formula; case; method; remark; result
Si–N bond cleavage by F⁻ in the silicon nitride cluster model Si(NH2)(OH)2-NHSiH3 in aqueous solution; associative attack at 1 molar etchant, with 3 more water molecules included explicitly; ωB97M-V/SMD//B3LYP-D4; this method missed its lab check; "electronic energy of the reactant complex relative to the separated reactants -59.8 kJ/mol; electronic energy of the first transition state relative to the separated reactants (Si-F forms) -34.9 kJ/mol; electronic energy of the first intermediate relative to the separated reactants (adduct) -51.0 kJ/mol; electronic energy of the second transition state relative to the separated reactants (H transfer) -7.1 kJ/mol; electronic energy of the second intermediate relative to the separated reactants (adduct) -23.5 kJ/mol; electronic energy of the third transition state relative to the separated reactants (H transfer) -11.3 kJ/mol"
aqueous-phase oxidation of Si(GeH3)F2-GeH3 (a cluster representing SiGe) at the Si-Ge bond by the HO2⁻ ion; 1 M etchant, +3 explicit H2O, multi-step oxidation; ωB97M-V/SMD//B3LYP-D4; this method missed its lab check; "electronic energy of the reactant complex relative to the separated reactants -34.4 kJ/mol; electronic energy of the intermediate relative to the separated reactants (adduct) -109.8 kJ/mol; electronic energy of the second transition state relative to the separated reactants (Ge-O forms, Si-Ge breaks, O-O breaks and H transfer) -77.3 kJ/mol; electronic energy of the product complex relative to the separated reactants -586.6 kJ/mol"
Si–C cleavage reaction SiF3–CH3 + F⁻ + NH4⁺ in water (cluster model of low-k OSG); associative route in 1 M pre-associated etchant with 3 extra explicit solvent waters; ωB97M-V/SMD//B3LYP-D4; this method missed its lab check; "electronic energy of the reactant complex relative to the separated reactants -25.3 kJ/mol; electronic energy of the first transition state relative to the separated reactants (Si-F forms) -24.8 kJ/mol; electronic energy of the first intermediate relative to the separated reactants (adduct) -65.0 kJ/mol; electronic energy of the second transition state relative to the separated reactants (Si-O forms) -39.1 kJ/mol; electronic energy of the second intermediate relative to the separated reactants (adduct) -48.5 kJ/mol; electronic energy of the third transition state relative to the separated reactants (Si-C breaks and H transfer) 61.9 kJ/mol"
wet-etch step in which HF and H3O⁺ in water jointly break the Ge-O bond of the GeO2 cluster model GeF3-OGe(OH)3; associative route in 1 M pre-associated etchant with 3 extra explicit solvent waters; ωB97M-V/SMD//B3LYP-D4; this method missed its lab check; "electronic energy of the reactant complex relative to the separated reactants -43.6 kJ/mol; electronic energy of the first transition state relative to the separated reactants (Ge-O forms) -42.8 kJ/mol; electronic energy of the first intermediate relative to the separated reactants (adduct) -86.6 kJ/mol; electronic energy of the second transition state relative to the separated reactants (Ge-F forms and H transfer) -64.4 kJ/mol; electronic energy of the second intermediate relative to the separated reactants (adduct) -123.8 kJ/mol; electronic energy of the third transition state relative to the separated reactants (H transfer) -123.6 kJ/mol"
HF attack on SiH2(OSiH3)–OSiH3 (molecular model of hydridosilsesquioxane) in water with cleavage of the Si–O bond; associative attack at 1 molar etchant, with 3 more water molecules included explicitly; ωB97M-V/SMD//B3LYP-D4; this method missed its lab check; "electronic energy of the reactant complex relative to the separated reactants -20.1 kJ/mol; electronic energy of the first transition state relative to the separated reactants (Si-F forms and 2 H transfers) -7.7 kJ/mol; electronic energy of the intermediate relative to the separated reactants (adduct) -15.4 kJ/mol; electronic energy of the second transition state relative to the separated reactants (Si-O breaks and 2 H transfers) -12.8 kJ/mol; electronic energy of the product complex relative to the separated reactants -31.4 kJ/mol"
Ge-N bond-breaking reaction in wet etching of an oxidized germanium nitride surface (modeled as the cluster Ge(OH)3-NHGe(OH)3) by aqueous OH⁻; associative attack at 1 molar etchant, with 3 more water molecules included explicitly; ωB97M-V/SMD//B3LYP-D4; this method missed its lab check; "electronic energy of the reactant complex relative to the separated reactants -98.7 kJ/mol; electronic energy of the first transition state relative to the separated reactants (Ge-O forms and H transfer) -73.7 kJ/mol; electronic energy of the first intermediate relative to the separated reactants (adduct) -110.9 kJ/mol; electronic energy of the second transition state relative to the separated reactants (H transfer) -68.7 kJ/mol; electronic energy of the second intermediate relative to the separated reactants (adduct) -114.0 kJ/mol; electronic energy of the third transition state relative to the separated reactants (H transfer) -89.8 kJ/mol"
Ge–Si bond cleavage in GeH(GeH3)2-SiH3 (a cluster model of SiGe) by OH⁻ in aqueous solution; microsolvated by 3 additional H2O, c(etchant) = 1 mol/L, direct path without an adduct; ωB97M-V/SMD//B3LYP-D4; this method missed its lab check; "electronic energy of the reactant complex relative to the separated reactants -23.8 kJ/mol; electronic energy of the intermediate relative to the separated reactants (with the bond broken and a new group on the center) 49.4 kJ/mol; electronic energy of the second transition state relative to the separated reactants (H transfer) 74.5 kJ/mol; electronic energy of the product complex relative to the separated reactants -20.6 kJ/mol"
aqueous oxidation of the Si-Si bond of SiH3-SiH3 (a cluster model of silicon) by H2O2 with HF; concerted oxidation pathway, 3 extra explicit waters, 1 mol L⁻¹ pre-associated etchant; ωB97M-V/SMD//B3LYP-D4; this method missed its lab check; "electronic energy of the reactant complex relative to the separated reactants -13.2 kJ/mol; electronic energy of the transition state relative to the separated reactants (2 Si-O bonds form, Si-Si breaks, O-O breaks and 4 H transfers) 89.9 kJ/mol; electronic energy of the product complex relative to the separated reactants -528.4 kJ/mol"
Si–N bond cleavage by F⁻ in the silicon nitride cluster model Si(OH)3-NHSiH3 in aqueous solution; no further explicit waters, etchant at 1 mol/L, associative path; ωB97M-V/SMD//B3LYP-D4; "this method missed its lab check; with so few waters the separated reactants lie too high, so the etchant seems too reactive"; "electronic energy of the reactant complex relative to the separated reactants -56.9 kJ/mol; electronic energy of the first transition state relative to the separated reactants (Si-F forms) -48.0 kJ/mol; electronic energy of the intermediate relative to the separated reactants (adduct) -86.9 kJ/mol; electronic energy of the second transition state relative to the separated reactants (Si-N breaks and H transfer) 4.6 kJ/mol; electronic energy of the product complex relative to the separated reactants -82.1 kJ/mol"
wet-etch step in which HF and H3O⁺ in water jointly break the Nb-O bond of the Nb2O5 cluster model NbO(OH)2-ONbO(OH)2; 3 more waters included explicitly, 1 mol dm⁻³ etchant with its components already associated, metal first takes up the new ligand; ωB97M-V/SMD//B3LYP-D4; "this method missed its lab check; includes the metal's uptake of water; the metal may hold too few waters; forms with a further bridge, which can be much lower, were left out"; "electronic energy of the reactant complex relative to the separated reactants -117.3 kJ/mol; electronic energy of the first transition state relative to the separated reactants (Nb-F forms and H transfer) -88.5 kJ/mol; electronic energy of the intermediate relative to the separated reactants (with the bond whole and a new group other than water on the metal) -169.7 kJ/mol; electronic energy of the second transition state relative to the separated reactants (Nb-O breaks) -122.6 kJ/mol; electronic energy of the product complex relative to the separated reactants -139.5 kJ/mol"
the aqueous cleavage of the B-O bond of B(OH)2-OPO(OH)2 (a cluster model of borophosphosilicate glass) by water; 3 further explicit waters, in pure water, associative path; ωB97M-V/SMD//B3LYP-D4; this method missed its lab check; "electronic energy of the reactant complex relative to the separated reactants -60.4 kJ/mol; electronic energy of the first transition state relative to the separated reactants (B-O forms) -45.7 kJ/mol; electronic energy of the first intermediate relative to the separated reactants (adduct) -58.5 kJ/mol; electronic energy of the second transition state relative to the separated reactants (H transfer) -50.4 kJ/mol; electronic energy of the second intermediate relative to the separated reactants (adduct) -50.4 kJ/mol; electronic energy of the third transition state relative to the separated reactants (B-O breaks) -47.0 kJ/mol"
H2SO4-mediated Si–N bond cleavage in the Si(NHSiH3)2(OH)-NHSiH3 cluster model of SiN_x in water; associative route in 1 M pre-associated etchant with 3 extra explicit solvent waters; ωB97M-V/SMD//B3LYP-D4; this method missed its lab check; "electronic energy of the reactant complex relative to the separated reactants -65.5 kJ/mol; electronic energy of the first transition state relative to the separated reactants (Si-O forms) -58.9 kJ/mol; electronic energy of the first intermediate relative to the separated reactants (adduct) -74.7 kJ/mol; electronic energy of the second intermediate relative to the separated reactants (adduct) -73.8 kJ/mol; electronic energy of the second transition state relative to the separated reactants (H transfer) -65.5 kJ/mol; electronic energy of the third intermediate relative to the separated reactants (adduct) -98.2 kJ/mol"